Computed values

## hydrogenation of the surface acac ligand to Hacac* by N2H4*, leaving NH2NH*, on Cu(111), Hacac: acetylacetone (enol), acac: acetylacetonate
RPBE//rev-vdW-DF2 results
remark: a lower minimum lies just before the saddle
barrier height from the separately adsorbed reactants: 0.38 eV

## polar orthorhombic (Pca21) Hf0.5Zr0.5O2 with Y on 12.5% of the cation sites and Nb on 12.5% of the cation sites, stress-free, one quasi-random Hf12Zr12Y4Nb4O64 cell, uniform polarization reversal with oxygen crossing the cation planes, through Pbcm
DFT-LDA results
remark: not checked against measurements
polarization reversal barrier: 129.0 meV per formula unit
energy of the switched state referenced to the as-built state, dopants staying on the same sites: 0.4 meV per formula unit
ferroelectric polarization P_s along c, half of the total reversal 2P_s: 66.3 μC/cm2

## HfO2 (P42/nmc), C on O's site, in the growth that favours it most, with chemical potentials relative to the elements of 0 eV for C and -4.55 eV for O
r2SCAN with HSE06 band edges results
remark: not checked against measurements
E_f(q = +5, E_F = E_VBM): -12.64 eV
E_f(q = +4, E_F = E_VBM): -9.48 eV
E_f(q = +3, E_F = E_VBM): -6.14 eV
E_f(q = +2, E_F = E_VBM): -2.53 eV
E_f(q = +1, E_F = E_VBM): 0.26 eV
E_f(q = 0, E_F = E_VBM): 3.58 eV

## amorphous In-Zn-O with In:Zn = 1:1, Zn atom (neighbours O at 1.93, 1.96, 2.00 and 2.01 Å; nearest metal Zn at 2.79 Å; 2.26 Å from the defect) at an O vacancy (charge +2; the missing O was bonded to 1 In and 3 Zn; nearest metals Zn at 2.3 Å, Zn at 2.3 Å, Zn at 2.5 Å, In at 2.5 Å and Zn at 3.0 Å)
r2SCAN ΔSCF results
remark: not checked against measurements; a learned potential made the glass; without the cell's charged background, about 0.2 eV higher per unit of positive charge
Zn 2p core-level shift (CLS) from the mean Zn binding energy in the pristine film: 0.33 eV

## C(0001) (graphite), one impact of a neutral 30 eV Ar atom, at normal incidence, aiming point 0.1 Å from the center of the largest gap between surface atoms, line of incidence 1.32 and 1.36 Å from two surface C atoms, substrate at 0 K, depths relative to the highest substrate atom, positive into the substrate
r2SCAN molecular dynamics results
remark: one trajectory, not a mean
increase in potential energy at t = 64.2 fs: 12.59 eV
increase in potential energy at t = 82.4 fs: 11.50 eV
increase in potential energy at t = 98 fs: 17.12 eV
increase in potential energy at t = 138.9 fs: 8.79 eV
increase in potential energy at t = 180.5 fs: 12.21 eV

## asymmetric 43.1° grain boundary (3 -15 5)/(13 -9 3) (Σ37) in bcc Mo
LAK + Landauer transport results
remark: the same calculation in r2SCAN missed its lab check
resistance-area product: 1.08 fΩ m²
average reflection probability R for electrons incident from the (3 -15 5) grain: 56.3 %
average reflection probability R for electrons incident from the (13 -9 3) grain: 55.0 %
Landauer–Büttiker conductance per unit area: 0.5140 ×10¹⁵ S/m²

## non-crystalline InGaZnO4, 24 Zn atoms, sample 3, generated by quenching, no defect introduced
r2SCAN meta-GGA results
remark: not checked against measurements; a learned potential made the glass
initial-state Zn 1s core-electron binding energy (CEBE) relative to the mean of all Zn atoms, averaged across the 14 with bonds to 4 O: 0.03 eV
initial-state Zn 1s core-electron binding energy (CEBE) relative to the mean of all Zn atoms, averaged across the 9 with bonds to 5 O: -0.07 eV

## reaction [Zr(OH)4(H2O)2] + HF ⇌ [ZrF(OH)3(H2O)2] + H2O in aqueous solution
PBE0-D3(BJ)/SMD//B3LYP-D4 with no outer waters results
remark: not checked against measurements, and ωB97M-V/SMD's mean absolute error on binding constants is 8.1 log units
base-10 logarithm of the equilibrium constant at 25 °C: 11.6

## CsCl-type YAg, at the r2SCAN equilibrium geometry
r2SCAN + Boltzmann transport with a constant relaxation time results
remark: this method missed its lab check on Hall coefficients for a constant mean free path
weak-field ordinary Hall coefficient at 295 K: 1.00 ×10⁻¹⁰ m³/C

## zinc blende SiGe, Ge-site B, an ordered alloy, charge -1, atom: Si with 1 B at 2.09 Å and 3 Ge at 2.44 Å, 2.1 Å from the defect
HSE06 ΔSCF on r2SCAN geometries results
remark: such values missed their lab check; one k-point can split like atoms by about 0.3 eV; the frozen core may make Si's shifts 10 to 20% too large
Si 2p XPS chemical shift relative to the defect-free host: -0.26 eV

## neutral P atom interacting with a neutral Cu atom in vacuum, lowest-energy state found, with respect to the isolated atoms
scalar-relativistic PBE0 results
remark: not checked against measurements
interatomic potential energy U(r) at r = 1.1 Å: 35.18 eV
interatomic potential energy U(r) at r = 1.2 Å: 21.88 eV
interatomic potential energy U(r) at r = 1.3 Å: 13.24 eV
interatomic potential energy U(r) at r = 1.4 Å: 7.510 eV
interatomic potential energy U(r) at r = 1.5 Å: 3.707 eV
interatomic potential energy U(r) at r = 1.6 Å: 1.220 eV

## rutile germania (P42/mnm, No. 136), Ge vacancy, charge 0, spin 1, about Cs symmetry, nucleus: O with 2 Ge at 1.78 Å, 2.21 Å from the atom with the most spin, mean of 2 alike
HSE06 hybrid DFT results
remark: a lower, rearranged state exists; the state is in doubt; the ground state is unsure
¹⁷O HFC principal value A_ii (lowest in magnitude): -20.0 MHz
¹⁷O A-tensor eigenvalue of intermediate magnitude: -21.1 MHz
largest-magnitude principal value of the ¹⁷O hyperfine tensor: -40.8 MHz
A_iso^core(¹⁷O): 5.49 MHz